| crystal | symmetry | case | theory | remark | result |
|---|---|---|---|---|---|
| gaseous MoH2Cl4 | - | name: tetrachlorodihydridomolybdenum | B2GP-PLYP-D3(BJ)//ωB97X-D3(BJ) | not checked against measurements; the neutral has a lower form; this method's vertical and adiabatic electronic energies are in an impossible order, so at least one is poor | adiabatic electron affinity (AEA) for forming the rearranged anion 3.79 eV |
| SiH₃CH₃* → SiH₂CH₃* + H* on Si-terminated C54-TiSi₂(111) with preadsorbed N(CH₃)₂ at 3.7 nm⁻² | - | A = 1.36 nm² | harmonic transition-state theory on optB88-vdW//rev-vdW-DF2 | the same calculation in rev-vdW-DF2 missed its lab check on clean surfaces' barriers; the barrier may be too high, as the path starts above the reactants' lowest state; the layer rearranges into a higher form than its reference, and a lower one may exist | 200 °C forward rate constant, log10(k/s⁻¹) 3.2; 300 °C forward rate constant, log10(k/s⁻¹) 4.5; 400 °C forward rate constant, log10(k/s⁻¹) 5.4; log10 kb (s⁻¹ per site, unit coverages) at 300 °C 6.0; common logarithm of the reaction probability per surface collision from the gas phase at 300 °C, layer blocking not included -7.2 |
| anatase titania | - | Cr substitutional on Ti (Cr_Ti), μ_tot(q = 0) = 2 μB, μ_tot(q = -1) = 3 μB | DD-r2SCAN | the carrier changes its orbital on the way; the host also self-traps holes; from an extrapolated curve; such barriers missed their lab check, and real ones can be far lower | Eb,p (classical, CC diagram, q = -1 before capture) 0.16 eV |
| Me-amd adsorbed on Ru(10-15) precovered with 23.6 B per nm² | - | 1.69 nm² cell, Me-amd: N,N'-dimethylacetamidinate | RPBE//rev-vdW-DF2 | the same calculation in rev-vdW-DF2 missed its lab check on clean surfaces; the search may have missed a lower arrangement of the layer | formation energy relative to CH₄(g), NH₃(g) and H₂(g) 3.01 eV |
| amorphous In-Ga-Zn oxide (In:Ga:Zn = 10:1:1) | - | O atom (bonded to 3 In; 3.57 Å from the defect) at an O vacancy (charge 0; the missing O was bonded to 4 In; nearest metals In at 1.5 Å, In at 1.9 Å, In at 2.4 Å, In at 2.6 Å and In at 3.7 Å) | r2SCAN meta-GGA | not checked against measurements; a learned potential made the glass; includes a lasting rearrangement of the glass; with the core hole its sign may differ | initial-state contribution to the O 1s binding energy shift from the average over O atoms in the defect-free film -0.39 eV; initial-state chemical shift of the O 1s XPS binding energy from the same atom's defect-free value -0.19 eV |
| F-covered AlN(0001) (3 F per 4 topmost Al) | - | surface Al atom (bonded to 3 N and F; 1.8 Å below the adsorbate-free surface's top heavy atom) beside reacted SiH2Cl2 (split into ClH2Si (on Al and F) and Cl (on Al)), 1.00 nm⁻² coverage | r2SCAN on r2SCAN+rVV10 geometries | the slab has an unscreened polarization field; other products may be lower | Bader atomic charge q(Al) in the electronic ground state 2.42 e; Q_Bader of Al (final state, incl. core-hole charge) 2.67 e |
| PtSi | Pnma | free-standing 1.68 nm thick (100) film, 24 atomic layers, both faces Si-terminated and cut 0.96 Å above the next Pt layer | PBEsol + non-self-consistent spin-orbit coupling on rescaled r2SCAN geometries | - | g(EF), electronic density of states per atom at the Fermi level 0.266 states/(eV atom) |
| GaN(101̄0) clean surface | - | reaction N2H4(g) → N2H3* + H* (dissociative adsorption; N2H3 goes to the Ga atom and H to the N atom) at two top atoms that face each other across a trough (bare Ga and bare N), surface supercell of 1.32 nm² | r2SCAN+rVV10 | this method missed its lab check on barriers | activation barrier from the adsorbed state 0.14 eV; ETS relative to separated reactants -2.04 eV; reverse barrier height Eb,rev 0.60 eV |
| amorphous Ga-Zn oxide (Ga:Zn = 2:1) | - | O atom (bonded to 3 Ga; 3.00 Å from the defect) at interstitial H (charge +1; as a hydroxyl; nearest metals Ga at 2.4 Å, Zn at 2.5 Å, Zn at 2.6 Å, Ga at 2.7 Å and Ga at 3.0 Å) | LAK on r2SCAN geometries | such values missed their lab check; a learned potential made the glass; includes a lasting rearrangement of the glass | ¹⁷O NMR quadrupolar coupling parameter C_Q 3.56 MHz |
| aminated monoclinic HfO2(001), with 3.8 bridging NH2 and 3.8 bridging OH per nm² | - | F atom (in F5W; bonded to W, and to Hf of the surface) of reacted WF6 (split into F5H2NW (with NH2 from the slab, on Hf and O) and F (on Hf)), coverage 0.95 per nm² | PBEsol ΔSCF on r2SCAN+rVV10 geometries | its lab check passed, but had no case like this; the surface is metastable, as it has a lower form; other products may be lower | F 1s binding energy (referenced to the vacuum level of the adsorbate-free surface, calibrated to one measured line) 689.26 eV |
| alpha-Al2O3 | R-3c | Cl on O's site next to Y on Al's site, charge +2, spin 1/2, about C1 symmetry, nucleus: Al with 6 O at 1.84 to 1.98 Å, 1.87 Å from the atom with the most spin | DD-PBE0 on HSE06 geometries | the isotropic part lacks core polarization | ²⁷Al isotropic hyperfine coupling constant -18.3 MHz; ²⁷Al anisotropic hyperfine constant b (A∥ = a + 2b) 0.95 MHz |
| ruthenium(IV) oxide | P4₂/mnm | Pᵢ migration, along the fastest axis, which lies in the (001) plane, P2 pressure of 1 bar, dilute-solution approximation, ignoring compound phases | r2SCAN+rVV10 + harmonic transition-state theory on rescaled r2SCAN geometries and vibrations | not checked against measurements; run without spin, though r2SCAN would give the crystal moments; one saddle of the network is mostly a move of host atoms, with an assumed prefactor; a lower path may have been missed; beyond the dilute limit, so only a formal value | log₁₀[Φ/(atoms m⁻¹ s⁻¹)] at 100 °C 8.5; log₁₀[Φ/(atoms m⁻¹ s⁻¹)] at 400 °C 12.2; log₁₀[Φ/(atoms m⁻¹ s⁻¹)] at 800 °C 14.0 |
| Pt_Ni in a-Ni₅₀Ta₅₀ | - | site-averaged | r2SCAN meta-GGA | not checked against measurements; a learned potential made the glass; only 2 sites gave a value; sites were chosen for an easy hop of the host's atom | impurity–vacancy binding energy with a neighboring V_Ni (positive values mean attraction) 0.29 eV; Em (hop into adjacent Ni vacancy) 1.79 eV |
| Cl on O's site in amorphous In-Ga oxide (In:Ga = 1:1) | - | at an O site originally bonded to Ga at 1.83 Å, In at 2.09 Å, In at 2.10 Å, Fermi level at the conduction band minimum, against ½Cl2 and ½O2 | DD-PBE0 | a learned potential made the glass; not checked against measurements; one site in one model; includes a lasting rearrangement of the glass | defect formation energy E^f[X^q] for q = +1 1.83 eV |
| zinc-blende CdTe | F-43m | interstitial Te, net spin 1 μB at charge +1 and 0 μB at charge 0 | r2SCAN meta-GGA | such values missed their lab check | luminescence band width at 0 K for capture of an electron by the defect with charge +1 0.10 eV |
| SiO2 on the polar faces of 4H-SiC | - | Si atom (bonded to 3 C at 1.82 to 1.83 Å; 2.1 Å from the defect's centre; 6.1 Å into the 4H-SiC from the interface at the C face (000-1) of 4H-SiC) at a C vacancy (charge +2; 6.4 Å into the 4H-SiC from the interface at the Si face (0001) of 4H-SiC) in a stack | r2SCAN ΔSCF on HSE06 geometries | atoms' shifts narrowly missed their lab check; one small model of the interface; the frozen core made Si's shifts 12% too large in test molecules | Si 2p BE shift (reference: mean peak position inside defect-free 4H-SiC) 1.07 eV |
| Si(111) terminated with one H per outermost Si atom | - | etch step (*Si)2SiI2 + I(g) → (*Si)SiI3 + *Si• (I• breaking the Si-Si back bond; once the site has reacted with 1 HI), cell area 1.15 nm² | rev-vdW-DF2//r2SCAN+rVV10 | not checked against measurements; the path was followed in a higher electronic state; without the halogen atom's spin-orbit coupling | energy of reaction, separated reactants to product -0.49 eV |
| InGaZnO₄ (amorphous) | - | O atom (bonded to 1 In and 3 Zn; 2.32 Å from the defect) at an O vacancy with one H 2.7 Å away (charge -1; as H on metal; the missing O was bonded to 1 In and 3 Zn; the metals nearest to the vacant site are In at 1.4 Å, Zn at 2.2 Å, Zn at 2.4 Å, Zn at 3.0 Å and In at 3.2 Å) | HSE06 on r2SCAN geometries | such values missed their lab check; a learned potential made the glass; metals trap two of the electrons, and in HSE06 such forms are almost never as stable as charge +1; includes a lasting rearrangement of the glass | ¹⁷O NMR quadrupolar coupling parameter C_Q -2.69 MHz |
| single C adatom on the Pd(100) surface | - | - | DFT (PBEsol) | the saddle lies beneath the surface | shortest interatomic distance to Pd at the top of the lowest hopping barrier 1.85 Å; height above the topmost atom of the clean surface at the saddle point of the lowest-barrier hop -0.41 Å; q_Bader(TS), lowest-barrier hop -0.25 e; magnitude of the Hirshfeld atomic spin population N↑ − N↓ of the adatom at the easiest hop's saddle point 0.00 μ_B |
| gas-phase ligand exchange between Ti(CH₃)Cl₃ and SiCl₄ to form TiCl₄ and SiCl₃CH₃ | - | - | transition-state theory with Eckart tunneling on CCSD(T)//ωB97X-D3(BJ) | not checked against measurements; its basis overbinds saddles with such heavy atoms, so the barrier is probably too low | log₁₀ of the second-order rate constant (cm³ molecule⁻¹ s⁻¹) in the infinite-pressure limit at 100 °C -37.0; log₁₀ of the second-order rate constant (cm³ molecule⁻¹ s⁻¹) in the infinite-pressure limit at 200 °C -32.6; log₁₀ of the second-order rate constant (cm³ molecule⁻¹ s⁻¹) in the infinite-pressure limit at 300 °C -29.7; log₁₀ of the second-order rate constant (cm³ molecule⁻¹ s⁻¹) in the infinite-pressure limit at 400 °C -27.6 |
| stepped Ir(100) surface with a single Hf adatom at a close-packed step | - | - | RPBE | - | adsorption energy difference between the foot of the step and the terrace (step minus terrace, negative if the step is favored) -0.358 eV |
| AlP (F-43m) with a substitutional silicon concentration of 1.5×10²¹ cm⁻³ (6.25% of the phosphorus sublattice) | - | periodically repeated neutral dopants, lattice constants fixed at the undoped r2SCAN values, no SOC | HSE06 on r2SCAN geometries | not checked against measurements | computed band gap of the pristine host 2.284 eV |
| amorphous 3:1:1 indium-gallium-zinc oxide | - | O atom (bonded to 2 In and 1 Ga at 1.89 to 2.18 Å), quenched sample no. 5, free of defects | r2SCAN meta-GGA | such values missed their lab check; a learned potential made the glass | ¹⁷O NMR quadrupolar coupling parameter C_Q 3.56 MHz; electric field gradient asymmetry parameter 0.26 |
| bixbyite yttria | - | Al substitutional on Y (Al_Y), charge +2, C2 symmetry, local vibrational mode: the 2nd highest of 2, mainly a stretch of O-Al | r2SCAN meta-GGA | its lab check passed, but had no case like this; may lie within the host's longitudinal optical band | ¹⁶O → ¹⁸O isotope shift of the harmonic frequency for an O atom 1.82 Å from the defect Al atom -17.3 cm-1 |
| gaseous IrBr(CO)3 | - | name: bromotricarbonyliridium | G0W0@ωB97X-D3(BJ)//ωB97X-D3(BJ) | not checked against measurements | binding energy of the occupied level numbered 7 from the HOMO, degenerate sets counted once 11.8 eV; binding energy of the occupied level numbered 8 from the HOMO, degenerate sets counted once 15.6 eV; binding energy of the occupied level numbered 9 from the HOMO, degenerate sets counted once 16.5 eV; binding energy of the occupied level numbered 10 from the HOMO, degenerate sets counted once 17.1 eV; binding energy of the occupied level numbered 11 from the HOMO, degenerate sets counted once 17.4 eV; binding energy of the occupied level numbered 12 from the HOMO, degenerate sets counted once 18.2 eV |
| aqueous cleavage of the Si-O bond of Si-OH at a corner of the cage Si4O6, whose other corners bear H (a cluster model of SiO2) by water (helped by H3PO4) | - | 1 M etchant, 3 more waters treated explicitly, associative channel | ωB97M-V/C-PCM//B3LYP-D4 | this method missed its lab check; in ωB97M-V/SMD it lies below a neighboring minimum, so is no barrier from that side; a structure keeps a stray imaginary mode | ΔG(TS2, 2 H transfers) vs. separated reactants at 25 °C 66.6 kJ/mol |
| OH-terminated 4H-SiC(0001), one OH per outermost Si atom | - | ordered monolayer of the aminosilane C10H12F5NSi (O-H* + R-SiMe2(NMe2) → O-SiMe2R* + HNMe2, R = pentafluorophenyl), molecules packed at 3.05 per nm², 2 to a cell | optB88-vdW on rev-vdW-DF2 geometries | not checked against measurements; on the hexagonally stacked one of this polytype's two terraces | energy of reaction per attached molecule starting from the unfunctionalised substrate and the gas (negative if downhill) 0.11 eV |
| Ge on Ta's site in amorphous Ta39Al14N47 | - | mean over sites | RPBE on r2SCAN geometries | not checked against measurements; a learned potential made the glass; sites were chosen for an easy hop of the host's atom | impurity–vacancy binding energy with a neighboring V_Ta (positive values mean attraction) -0.55 eV; Em (hop into adjacent Ta vacancy) 0.45 eV; ΔQ relative to Ta self-diffusion (ΔEm − Eb, vacancy mechanism, Eb > 0 for attraction) -0.27 eV |
| rutile germania | P4₂/mnm | K interstitial (Kᵢ) | r2SCAN with HSE06 band edges + a hydrogenic model with r2SCAN's band mass | a lower state may be missing; the host's gap may be too narrow | ε(+/0) − Ev 3.73 eV; Ec − ε(+/0) 0.02 eV |
| gallium zinc oxide (amorphous, 5 Ga per 1 Zn) | - | Ga atom (bonded to 5 O; 3.27 Å from the defect) at an O vacancy holding two H (charge 0; as two H on metals; the missing O was bonded to 3 Ga; nearest metals Ga at 1.9 Å, Ga at 2.1 Å, Ga at 2.6 Å, Ga at 3.0 Å and Ga at 3.4 Å) | r2SCAN meta-GGA | such values missed their lab check; a learned potential made the glass | ⁷¹Ga quadrupole coupling constant (C_Q) -16.7 MHz; electric field gradient asymmetry parameter 0.43 |
| gaseous V(CH3NCH2)(N(CH3)2)3 | - | - | ωB97M-V//ωB97X-D3(BJ) | a ground state's spin is unsure | ground-state spin multiplicity (2S+1) 3 |
| Cl on O's site in amorphous In-Zn oxide (In:Zn = 1:5) | - | at an O site originally bonded to Zn at 1.94 Å, Zn at 1.94 Å, Zn at 2.03 Å, Zn at 2.14 Å, Fermi level at the conduction band minimum, against ½Cl2 and ½O2 | HISS | a learned potential made the glass; not checked against measurements; one site in one model; includes a lasting rearrangement of the glass | defect formation energy E^f[X^q] for q = +1 0.74 eV |